First-principles data

We ran r2SCAN meta-GGA on InGa$_4$AlAs$_5$N [P3] and found that its formation energy referenced to the P3 phases of InGa$_4$AlN$_6$ and InGa$_4$AlAs$_6$ is 92.16 meV per atom.